Simulation summary

## Ga₂SrSe₄ in No. 97
r²SCAN+SOC results
spin-splitting energy ΔE (VB): 1 meV
SOC-induced conduction-band spin splitting: 0.00 meV

## Tl₃F₄ in No. 166
r²SCAN+SOC results
spin-splitting energy ΔE (VB): 0.00 meV
valence-band spin-splitting strength αv: 0.00 eV Å
SOC-induced conduction-band spin splitting: 0.00 meV
spin-splitting parameter α of the conduction band: 0.00 eV Å

## MgAs2Se4 in R-3m
r²SCAN+SOC results
spin-splitting energy ΔE (VB): 0.00 meV
valence-band spin-splitting strength αv: 0.00 eV Å
SOC-induced conduction-band spin splitting: 0.00 meV
spin-splitting parameter α of the conduction band: 0.00 eV Å

## BiAc₃Cs₄S₈ in No. 166
r²SCAN+SOC results
spin-splitting energy ΔE (VB): 0.00 meV
valence-band spin-splitting strength αv: 0.00 eV Å
SOC-induced conduction-band spin splitting: 0.00 meV
spin-splitting parameter α of the conduction band: 0.00 eV Å

## RbK4AuP2 in P63/mmc
r²SCAN+SOC results
spin-splitting energy ΔE (VB): 0.00 meV
valence-band spin-splitting strength αv: 0.00 eV Å
SOC-induced conduction-band spin splitting: 0.00 meV
spin-splitting parameter α of the conduction band: 0.00 eV Å

## Rb6Br5F in C2/m
r²SCAN+SOC results
spin-splitting energy ΔE (VB): 0.00 meV
valence-band spin-splitting strength αv: 0.00 eV Å
SOC-induced conduction-band spin splitting: 0.00 meV
spin-splitting parameter α of the conduction band: 0.00 eV Å

## RbPH2 in C2/c
r²SCAN+SOC results
spin-splitting energy ΔE (VB): 0.00 meV
valence-band spin-splitting strength αv: 0.00 eV Å
SOC-induced conduction-band spin splitting: 0.00 meV
spin-splitting parameter α of the conduction band: 0.00 eV Å

## Ru₃(CO)₆Cl₆·8H₂O in No. 2
r²SCAN+SOC results
spin-splitting energy ΔE (VB): 0.00 meV
valence-band spin-splitting strength αv: 0.00 eV Å
SOC-induced conduction-band spin splitting: 0.00 meV
spin-splitting parameter α of the conduction band: 0.00 eV Å

## RbNaTl2Br8 in I-4
r²SCAN+SOC results
spin-splitting energy ΔE (VB): 0.00 meV
SOC-induced conduction-band spin splitting: 0.00 meV

## UAc₂Sr₃P₆ in No. 12
r²SCAN+SOC results
spin-splitting energy ΔE (VB): 0.00 meV
valence-band spin-splitting strength αv: 0.00 eV Å
SOC-induced conduction-band spin splitting: 0.00 meV
spin-splitting parameter α of the conduction band: 0.00 eV Å

## Al₂Cs₄S₅ in No. 2
r²SCAN+SOC results
spin-splitting energy ΔE (VB): 0.00 meV
valence-band spin-splitting strength αv: 0.00 eV Å
SOC-induced conduction-band spin splitting: 0.00 meV
spin-splitting parameter α of the conduction band: 0.00 eV Å

## USc₆O₁₂ in No. 148
r²SCAN+SOC results
spin-splitting energy ΔE (VB): 0.00 meV
valence-band spin-splitting strength αv: 0.00 eV Å
SOC-induced conduction-band spin splitting: 0.00 meV
spin-splitting parameter α of the conduction band: 0.00 eV Å

## AgVO3 in P21/m
r²SCAN+SOC results
spin-splitting energy ΔE (VB): 0.00 meV
valence-band spin-splitting strength αv: 0.00 eV Å
SOC-induced conduction-band spin splitting: 0.00 meV
spin-splitting parameter α of the conduction band: 0.00 eV Å

## Hf2RhIrBi2 in Pm
r²SCAN+SOC results
spin-splitting energy ΔE (VB): 14 meV
SOC-induced conduction-band spin splitting: 0.00 meV
spin-splitting parameter α of the conduction band: 0.13 eV Å

## CdBiSe₂I in No. 12
r²SCAN+SOC results
spin-splitting energy ΔE (VB): 0.00 meV
valence-band spin-splitting strength αv: 0.00 eV Å
SOC-induced conduction-band spin splitting: 0.00 meV
spin-splitting parameter α of the conduction band: 0.00 eV Å

## NiCsPS₄ in No. 140
r²SCAN+SOC results
spin-splitting energy ΔE (VB): 0.00 meV
valence-band spin-splitting strength αv: 0.00 eV Å
SOC-induced conduction-band spin splitting: 0.00 meV
spin-splitting parameter α of the conduction band: 0.00 eV Å